Simulation summary

When the gas-phase ion-pair formation e⁻ + MnCp(CO)2(CNMe) → MnCp(CO)2⁺ + CNMe⁻ (as loosely held pieces) + e⁻ (CNMe: methyl isocyanide) is calculated with r2SCAN-D4//ωB97X-D3(BJ) (remark: not checked against measurements; the double hybrid and the other functionals disagree; a ground state's spin is unsure), the thermochemical threshold energy at 0 K is 9.57 eV.
When the reaction Si2H6(g) + Cl* → SiH3* + SiH3Cl(g) (exchange with a surface group; the two bonds swap partners) at a surface Sn atom next to Ge on Cl-terminated Ge(001)-(2×1) (2.56 nm² cell) is calculated with r2SCAN+rVV10 (remark: not checked against measurements), the adsorption energy before reaction (negative if bound) is -0.33 eV, the reaction energy (from the separated reactants to the separated products) is -0.68 eV, the reaction energy (from the separated reactants to the adsorbed products, before desorption) is -0.77 eV and the desorption energy of the gaseous product is 0.09 eV.
When a surface Al atom (bonded to F and 3 N; 1.7 Å below the adsorbate-free surface's top heavy atom; one of 3 alike) beside intact adsorbed aniline on AlN(0001) slab with three F adatoms per four first-layer Al atoms (coverage 1.00 per nm²) is calculated with HSE06 ΔSCF on r2SCAN+rVV10 geometries (remark: its lab check passed, but had no case like this; the slab has an unscreened polarization field; the slab's own field lowers the top's lines by roughly 0.55 eV against the substrate's; a bond of the surface opens), the core-level Al 2p3/2 binding-energy shift (relative to the substrate's own line) is -0.33 eV.
When a Si_N-Ti_Si pair in β-Si₃N₄ (charge +1, on the N site with 3 Si at 1.73 Å, atom: Ti with 4 N at 1.86 to 2.50 Å and 1 Si at 2.43 Å, part of the defect) is calculated with PBEsol ΔSCF on r2SCAN geometries (remark: such values missed their lab check, which had only other elements; less sure, as charge may have moved towards the hole), the core-level Ti 2p binding-energy shift (relative to Ti on Si's site at charge 0) is -0.23 eV.
We ran PBE0-D3(BJ) on r2SCAN+rVV10 geometries on the reaction Y-O + H2 → Y-H + H-O of one molecule with one Y-O bond in Y₂O₃ in non-crystalline form (at one 2.32 Å bond picked for a low transition state, with the attacked Y bonded to 6 O, and the leaving O to 3 Y at angles of 96° and 131° to the bond) (remark: a learned potential made the glass) and found that its theoretical gap of the cell at Γ (before the molecule comes) is 5.98 eV, its theoretical gap of the cell at Γ (with the molecule beside it, before it reacts) is 6.09 eV, its theoretical gap of the cell at Γ (at the transition state) is 6.09 eV and its theoretical gap of the cell at Γ (in the product) is 5.88 eV.
We ran ωB97M-V without VV10//ωB97X-D3(BJ) on gaseous TaCl4(Me-amd) (name: tetrachloro(N,N'-dimethylacetamidinato)tantalum) (remark: not checked against measurements) and found that its mean static electronic polarizability is 24.8 Å³.
We ran hybrid DFT (HSE06) on N on O's site next to Ta on Hf's site in HfZrO4 [Pc] (polar orthorhombic phase, Hf and Zr in alternate (001) planes, charge +1, spin 1/2, on the O site with 2 Hf and 1 Zr at a mean 2.11 Å, about C1 symmetry, nucleus: Ta with 1 N at 2.00 Å and 6 O at 2.01 to 2.17 Å, part of the defect, 2.0 Å from the atom with the most spin) (remark: this charge is never the stable one) and found that its net spin on the atom (in its Voronoi cell) is -0.012 electrons, its net s spin on the atom (in its PAW sphere) is -0.021 electrons, its net d spin on the atom (in its PAW sphere) is -0.015 electrons and its net f spin on the atom (in its PAW sphere) is 0.005 electrons.
We ran BEEF-vdW on rev-vdW-DF2 geometries on an ordered monolayer of the thiol C7H8S (R-SH → RS* + H*, R = benzyl, H* on a surface anion) on adsorbate-free wurtzite-structure ZnO(10-10) (2.98 molecules per nm², 1 per cell) (remark: this kind of calculation missed its lab check; such changes were mostly too negative) and found that its change in work function on coating (the step in the vacuum level, with no band bending) is -0.99 eV.
When a C atom (in C6H15O3Ti; bonded to H, O and 2 C; one of 2 alike) of the adsorbed product of the step O-Ti(OiPr)3* + H2O → O-Ti(OH)(OiPr)2* + iPrOH (earlier: Ti(OiPr)4 binds at O-H and loses OiPr as iPrOH) on amorphous InGaZnO₄ bearing 6.9 OH groups per square nanometer (coverage 0.86 per nm²) is calculated with HSE06 ΔSCF on r2SCAN+rVV10 geometries (remark: its lab check passed, but had no case like this; one small patch, and a learned potential made the glass; the surface is metastable, as it has a lower form; the product may have lower forms), the core-level C 1s binding energy (from the vacuum level of the adsorbate-free surface, calibrated to one measured line) is 291.48 eV.
When the reaction of aqueous OH⁻ with SiH(NH₂)₂-H (H-rich nitride or polysilazane cluster) that breaks the Si-H bond (3 further explicit waters, etchant at 1 mol/L, associative path) is calculated with DLPNO-CCSD(T)/CBS//B3LYP-D4 plus ωB97M-V/SMD solvation (remark: this method missed its lab check), the Gibbs energy of the reactant complex relative to the separated reactants (25 °C) is 34.4 kJ/mol, the Gibbs energy of the first transition state relative to the separated reactants (Si-O forms and H transfer, 25 °C) is 62.7 kJ/mol, the Gibbs energy of the first intermediate relative to the separated reactants (adduct, 25 °C) is 24.1 kJ/mol, the Gibbs energy of the second transition state relative to the separated reactants (Si-H breaks, 25 °C) is 60.4 kJ/mol, the Gibbs energy of the second intermediate relative to the separated reactants (with the bond broken and a new group on the center, 25 °C) is 18.6 kJ/mol and the Gibbs energy of the third transition state relative to the separated reactants (H transfer, 25 °C) is 28.2 kJ/mol.
When OC(O)CFO(ads) → CFC(O)O(ads) + O(ads) on the Ir(100) surface is calculated with harmonic transition-state theory on RPBE//rev-vdW-DF2, the log10 of the forward rate constant in s⁻¹ (200 °C) is -0.8, the log10 of the forward rate constant in s⁻¹ (300 °C) is 1.4, the log10 of the forward rate constant in s⁻¹ (400 °C) is 3.0 and the log10 of the backward rate constant in s⁻¹ (300 °C, per site at unit coverages) is 3.0.
When a monolayer of NbOI₂-type NbOClBr (Cl and Br on alternate bridges, with the metals paired across Cl) (relaxed from a polar start) is calculated with DFT (r2SCAN) (remark: the same calculation in r2SCAN+rVV10 missed its lab check), the polar displacement of the metals along the metal-oxygen chain axis is 0.130 Å.
We ran r2SCAN ΔSCF on Pt_Ti in rutile (TiO₂) (charge -2, atom: O with 2 Ti at 1.89 Å and 1 Pt at 2.05 Å, 2.1 Å from the defect) (remark: such values missed their lab check; the ground state's spin is unsure) and found that its core-level O 1s binding-energy shift (relative to the perfect crystal) is 0.25 eV, its initial-state part of the O 1s shift (relative to the perfect crystal) is 0.42 eV and its final-state (screening) part of the O 1s shift (relative to the perfect crystal) is -0.17 eV.
When a near-interface Si vacancy in SiO₂/Si₀.₇₅Ge₀.₂₅(110) with the Si₀.₇₅Ge₀.₂₅ strained to match Si (0.8 Å into the Si0.75Ge0.25 from interface 2, at a site bonded to 1 O + 3 Si) is calculated with hybrid DFT (HSE06) (remark: one site in one model; one charge is only metastable; includes a wider rearrangement of the stack; its rebonding leaves an atom further out short of a bond; not converged with the cell's size; this method missed its lab check), the transition level above valence band of amorphous SiO2 (+2/0) is 3.19 eV, the transition level below conduction band of amorphous SiO2 (+2/0) is 4.28 eV, the transition level above valence band of Si0.75Ge0.25 (+1/0) is -0.94 eV, the transition level below conduction band of Si0.75Ge0.25 (+1/0) is 1.84 eV, the transition level above valence band of amorphous SiO2 (+1/0) is 2.93 eV and the transition level below conduction band of amorphous SiO2 (+1/0) is 4.55 eV.
When the reaction Hf(HCl)Cp2(NH)Cl* → HfCp2(NH)Cl* + HCl* on Hf/N-terminated HfN(100) is calculated with RPBE//rev-vdW-DF2 (remark: an adsorbate's ring lies on the surface, and has nearly left its metal; the barrier may be far too high, as the path may not begin at the reactant's lowest pose; a reactant or product has no intact minimum), the activation barrier from the adsorbed reactant is 0.61 eV.
When tetragonal P42/nmc Hf₀.₅Zr₀.₅O₂ with Sc and Mo substituting 12.5% and 6.25% of the cations, respectively (stress-free, one quasi-random Hf13Zr13Sc4Mo2O64 cell) is calculated with r2SCAN+rVV10, the mean Born effective charge of Sc is 4.05 e, the mean Born effective charge of Hf is 5.35 e, the mean Born effective charge of Zr is 5.44 e, the mean Born effective charge of Mo is 6.03 e and the mean Born effective charge of O is -2.63 e.
We ran hybrid DFT (HSE06) on Cuᵢ in ferroelectric NbLiO₃ (with the pure elements as reservoirs) (remark: a lower state may be missing; the guest may have taken a host atom's site; not checked against measurements) and found that its formation energy with Fermi level in mid gap is 0.46 eV.
When an O atom (bonded to 4 In; 2.82 Å from the defect) at interstitial H (charge +1; as a hydroxyl; nearest metals In at 2.5 Å, In at 2.6 Å, In at 2.6 Å, In at 2.7 Å and In at 3.2 Å) in amorphous phase of In-Ga-Zn-O with 10:1:1 cation stoichiometry is calculated with HSE06 on r2SCAN geometries (remark: such values missed their lab check; a learned potential made the glass), the quadrupole coupling C_Q of ¹⁷O is 1.94 MHz.
When O_i point defect near the SiO₂-on-Si₃N₄ interface (0.5 Å into the amorphous SiO2 from interface 2, bonded to 2 Si at charge +2, bonded to 2 Si at charge -2) is calculated with hybrid DFT (HSE06) (remark: one site in one model), the net spin moment (charge state 0) is 0.00 μB, the length of the O atom's shortest bond, to Si (charge state 0) is 1.612 Å and the intrinsic atomic orbital (IAO) charge of the O atom (charge state 0) is -0.91 e.
We ran ωB97M-V//r2SCAN+rVV10 on the reaction GaCl3(g) + H* → GaCl2* + HCl(g) (exchange with a surface group; the molecule's Cl atom bonds to the surface group's H atom, and the rest of the molecule stays on the surface) at a surface P atom on H-covered InP(001)-2×2 (one H on each dimer, 1.39 nm² cell) (remark: not checked against measurements) and found that its adsorption energy before reaction (negative if bound) is -1.93 eV, its reaction energy (from the separated reactants to the separated products) is 0.33 eV, its reaction energy (from the separated reactants to the adsorbed products, before desorption) is -0.01 eV and its desorption energy of the gaseous product is 0.34 eV.
We ran DFT (r2SCAN) on a Ge dangling bond (backed by two Ge and one Si) with added Cl near the interface of SiO2 on relaxed Si0.25Ge0.75(001) (0.5 Å into the Si0.25Ge0.75 from interface 2) (remark: one site in one model; the site was built around H, so may be tight; a lower structure may be missing; not checked against measurements) and found that its passivation reaction energy (negative if exothermic) exchanging atoms with Cl2 molecules (Fermi level at mid-gap of Si0.25Ge0.75) is -2.08 eV and its passivation reaction energy (negative if exothermic) from HCl, releasing 1/2 H2 (Fermi level at mid-gap of Si0.25Ge0.75) is -1.11 eV.
We ran LC-ωPBE-D3(BJ)/SMD//B3LYP-D4 on the aqueous-phase Si-O bond breaking of the silylated oxide or low-k film cluster model Si(CH₂Cl)(CH₃)₂-OSiH₃ by HF (3 further explicit waters, etchant at 1 mol/L, associative path) (remark: this method missed its lab check) and found that its Gibbs energy barrier at 25 °C (largest rise from the reactants or any minimum reached first) is 104.6 kJ/mol and its log10 of the Eyring rate per bond in s⁻¹ (25 °C, 1 mol/L of etchant) is -5.5.
When 1.56 at.% Zn-substituted Ge (Fd-3m, impurity density 6.8×10²⁰ cm⁻³) (periodic array of neutral dopants, at the undoped r2SCAN lattice, no spin-orbit coupling, conduction band edge taken at L) is calculated with DFT (r2SCAN) (remark: the same calculation in HSE06 missed its lab check; the band edge that is followed isn't the host's outermost in this method), the theoretical change in the band gap (undoped host with as many holes in jellium) is 0.015 eV.
We ran PBEsol ΔSCF on r2SCAN geometries on F_Te in CdTe (charge +1, atom: Cd with 1 F at 2.22 Å and 3 Te at 2.82 to 2.89 Å, 2.2 Å from the defect) (remark: such values missed their lab check, which had only other elements) and found that its core-level Cd 3d binding-energy shift (relative to the perfect crystal) is 0.24 eV.